First-principles data

Compound	Symmetry	Theory	Energy of formation [eV per atom]
ordered In0.5Al0.5S	I4/mcm, no. 140	r²SCAN+D4	-1.07